According to r2SCAN, Cr$_2$IrN (R3m) has a normalized volume derivative of the magnetic moment, (V/M)(dM/dV) of 1.69 and a bulk modulus of 228 GPa.
At the r2SCAN level, Sc$_3$Hf (Imm2) shows a normalized volume derivative of the magnetic moment, (V/M)(dM/dV) of 0.74 and a bulk modulus of 67.5 GPa.
At the r2SCAN level, SrMnRhAs$_2$ (I$\bar{4}$m2) shows a normalized volume derivative of the magnetic moment, (V/M)(dM/dV) of 0.39 and a bulk modulus of 67.7 GPa.
According to r2SCAN, HfTaV$_2$Ge$_2$ (P4mm) has a normalized volume derivative of the magnetic moment, (V/M)(dM/dV) of 12.0 and a bulk modulus of 169 GPa.
According to r2SCAN, Ta$_2$CrMn$_8$Al (Cm) has a normalized volume derivative of the magnetic moment, (V/M)(dM/dV) of 1.86 and a bulk modulus of 82.2 GPa.
At the r2SCAN level, Ti$_2$CoPt$_2$CuAl$_2$ (P$\bar{4}$m2) shows a normalized volume derivative of the magnetic moment, (V/M)(dM/dV) of 0.48 and a bulk modulus of 184 GPa.
At the r2SCAN level, CrMn$_2$Ir (P4/mmm) shows a normalized volume derivative of the magnetic moment, (V/M)(dM/dV) of 0.66 and a bulk modulus of 154 GPa.
According to r2SCAN, ZrTiCo4 (F-43m) has a normalized volume derivative of the magnetic moment, (V/M)(dM/dV) of 1.76 and a bulk modulus of 172 GPa.
According to r2SCAN, Co$_2$RhGa$_3$ (P4/mmm) has a normalized volume derivative of the magnetic moment, (V/M)(dM/dV) of 2.48 and a bulk modulus of 192 GPa.
At the r2SCAN+U level, Cu$_6$MnO$_8$ (Fm$\bar{3}$m) shows a normalized volume derivative of the magnetic moment, (V/M)(dM/dV) of 0.61 and a bulk modulus of 150 GPa.
According to r2SCAN, MoPt6Ag (P4/mmm) has a normalized volume derivative of the magnetic moment, (V/M)(dM/dV) of 5.45 and a bulk modulus of 247 GPa.
According to r2SCAN, Ti$_4$Nb$_3$Sn (P4/mmm) has a normalized volume derivative of the magnetic moment, (V/M)(dM/dV) of 3.45 and a bulk modulus of 123 GPa.
According to r2SCAN+U, Sr3FeSn2O9 (P-3m1) has a normalized volume derivative of the magnetic moment, (V/M)(dM/dV) of 0.37 and a bulk modulus of 159 GPa.
At the r2SCAN level, La2NiRh4Ge3 (P-4m2) shows a normalized volume derivative of the magnetic moment, (V/M)(dM/dV) of 3.24 and a bulk modulus of 142 GPa.
At the r2SCAN level, V3FeRu4 (R-3m) shows a normalized volume derivative of the magnetic moment, (V/M)(dM/dV) of 2.24 and a bulk modulus of 252 GPa.
According to r2SCAN, Sr$_2$Ni$_3$RhAs$_4$ (P$\bar{4}$m2) has a normalized volume derivative of the magnetic moment, (V/M)(dM/dV) of 1.93 and a bulk modulus of 102 GPa.
According to r2SCAN, YCo$_2$Ga (Pmma) has a normalized volume derivative of the magnetic moment, (V/M)(dM/dV) of 0.80 and a bulk modulus of 95.9 GPa.
According to r2SCAN, Nb$_2$Ni$_3$Al (P6$_3$/mmc) has a normalized volume derivative of the magnetic moment, (V/M)(dM/dV) of 2.45 and a bulk modulus of 197 GPa.
At the r2SCAN level, inverse Heusler Mn2NiGa (F-43m) shows a normalized volume derivative of the magnetic moment, (V/M)(dM/dV) of 0.68 and a bulk modulus of 121 GPa.
According to r2SCAN, HfMn$_5$Al$_7$ (Imm2) has a normalized volume derivative of the magnetic moment, (V/M)(dM/dV) of 1.65 and a bulk modulus of 102 GPa.
According to r2SCAN, ScZr2Nb (P4/mmm) has a normalized volume derivative of the magnetic moment, (V/M)(dM/dV) of 1.47 and a bulk modulus of 84.0 GPa.
According to r2SCAN, TiCuIn (Cmcm) has a normalized volume derivative of the magnetic moment, (V/M)(dM/dV) of 7.88 and a bulk modulus of 108 GPa.
According to r2SCAN, CrPt$_6$Sn (P4/mmm) has a normalized volume derivative of the magnetic moment, (V/M)(dM/dV) of 0.57 and a bulk modulus of 227 GPa.
According to r2SCAN, TiCoRhGe (F-43m) has a normalized volume derivative of the magnetic moment, (V/M)(dM/dV) of 0.24 and a bulk modulus of 199 GPa.